Computed values

r²SCAN gives Co3CuAl4(110) surface (P2/m) (11.5 Å thick film) an average nearest-neighbour interatomic distance of 2.388 Å, a slab thickness between the outermost nuclei of 10.69 Å and a smallest interatomic separation of 2.267 Å.
r²SCAN gives In2PAs(11-20) surface (P-6m2) (3.9 Å thick film) an average nearest-neighbour interatomic distance of 2.697 Å, a slab thickness between the outermost nuclei of 2.826 Å and a smallest interatomic separation of 2.670 Å.
r²SCAN gives the (10-10) surface of Sc6PtTe2 (P-62m) (20.1 Å film) an average nearest-neighbour interatomic distance of 2.838 Å, a slab thickness between the outermost nuclei of 18.11 Å and a smallest interatomic separation of 2.601 Å.
r²SCAN gives the (110) surface of RhAu2Zn3 (P4/mmm) (6.4 Å film) an average nearest-neighbour interatomic distance of 2.639 Å, a slab thickness between the outermost nuclei of 4.375 Å and a smallest interatomic separation of 2.526 Å.
HSE06 predicts that Rb2AgPS4(100) surface (P-1) (11.5 Å thick film) has an average nearest-neighbour interatomic distance of 2.387 Å, a slab thickness between the outermost nuclei of 11.14 Å and a smallest interatomic separation of 1.988 Å.
HSE06 gives V2TiO5(001) surface (Cmcm) (9.7 Å thick film) an average nearest-neighbour interatomic distance of 1.881 Å, a slab thickness between the outermost nuclei of 7.957 Å and a smallest interatomic separation of 1.764 Å.
PBEsol predicts that the (010) surface of SrCaGa2 (Amm2) (8.5 Å film) has an average nearest-neighbour interatomic distance of 2.863 Å, a slab thickness between the outermost nuclei of 6.499 Å and a smallest interatomic separation of 2.570 Å.
r²SCAN gives BaMg2AuZn(100) surface (I4mm) (9.0 Å thick film) an average nearest-neighbour interatomic distance of 2.843 Å, a slab thickness between the outermost nuclei of 6.869 Å and a smallest interatomic separation of 2.577 Å.
HSE06 gives Ag2ClBr(100) surface (Fmm2) (11.2 Å thick film) an average nearest-neighbour interatomic distance of 2.565 Å, a slab thickness between the outermost nuclei of 9.988 Å and a smallest interatomic separation of 2.454 Å.
r²SCAN predicts that BaAu2(110) surface (I41/amd) (4.7 Å thick film) has an average nearest-neighbour interatomic distance of 2.938 Å, a slab thickness between the outermost nuclei of 2.987 Å and a smallest interatomic separation of 2.759 Å.
r²SCAN predicts that the (001) surface of PbBrI (Pnma) (10.6 Å film) has an average nearest-neighbour interatomic distance of 2.933 Å, a slab thickness between the outermost nuclei of 9.233 Å and a smallest interatomic separation of 2.737 Å.
PBEsol gives a slab cut parallel to the (110) plane of ScPtSn (approx. thickness 9 Å, Au instead of the outermost Pt) an average nearest-neighbour interatomic distance of 2.695 Å, a distance between the outermost atomic planes of 7.028 Å and a minimum distance d_min from a substitution site to any atom in the rest of the slab of 2.710 Å.
r²SCAN gives LaYAg2(110) surface (P4/mmm) (7.7 Å thick film) an average nearest-neighbour interatomic distance of 3.074 Å, a slab thickness between the outermost nuclei of 5.367 Å and a smallest interatomic separation of 2.971 Å.
r²SCAN predicts that the (110) surface of ZrNiBi (F-43m) (4.4 Å film) has an average nearest-neighbour interatomic distance of 2.551 Å, a slab thickness between the outermost nuclei of 2.826 Å and a smallest interatomic separation of 2.459 Å.
r²SCAN predicts that Mg4Ir2GeSi(11-20) surface (P-6m2) (6.3 Å thick film) has an average nearest-neighbour interatomic distance of 2.587 Å, a slab thickness between the outermost nuclei of 4.697 Å and a smallest interatomic separation of 2.281 Å.
HSE06 predicts that Pb4CdTe5(100) surface (C2/m) (3.9 Å thick film) has an average nearest-neighbour interatomic distance of 2.920 Å, a slab thickness between the outermost nuclei of 2.154 Å and a smallest interatomic separation of 2.893 Å.
r²SCAN gives the (11-20) surface of InAlPSb (R3m) (8.4 Å film) an average nearest-neighbour interatomic distance of 2.530 Å, a slab thickness between the outermost nuclei of 7.808 Å and a smallest interatomic separation of 2.313 Å.
r²SCAN predicts that IrNi5(010) surface (Amm2) (5.1 Å thick film) has an average nearest-neighbour interatomic distance of 2.395 Å, a slab thickness between the outermost nuclei of 3.751 Å and a smallest interatomic separation of 2.361 Å.
PBEsol gives Mn2VS4(001) surface (C2/m) (10.4 Å thick film) an average nearest-neighbour interatomic distance of 2.223 Å, a slab thickness between the outermost nuclei of 9.742 Å and a smallest interatomic separation of 2.147 Å.
r²SCAN predicts that the (100) surface of LaNi2BiSb (P4/nmm) (4.5 Å film) has an average nearest-neighbour interatomic distance of 2.584 Å, a slab thickness between the outermost nuclei of 3.099 Å and a smallest interatomic separation of 2.510 Å.
HSE06 gives SnGe2Se2Te(110) surface (Cmc21) (17.1 Å thick film) an average nearest-neighbour interatomic distance of 2.635 Å, a slab thickness between the outermost nuclei of 16.01 Å and a smallest interatomic separation of 2.515 Å.
HSE06+D3 predicts that a sheet of GaSF (Pnnm) (4 layers) has an average nearest-neighbour interatomic distance of 1.940 Å, a distance between the outermost atomic planes of 21.68 Å and a mean layer spacing of 5.796 Å.
PBEsol gives Ti6CBi2(101) surface (I4/mmm) (14.5 Å thick film) an average nearest-neighbour interatomic distance of 2.289 Å, a slab thickness between the outermost nuclei of 12.73 Å and a smallest interatomic separation of 2.043 Å.
PBEsol gives a (101) film of Sr3Co2O4Cl2 (about 8 Å thick, with Fe for the outermost Co) an average nearest-neighbour interatomic distance of 2.255 Å, a distance between the outermost atomic planes of 7.557 Å and a minimum distance d_min from a substitution site to any atom in the rest of the slab of 1.874 Å.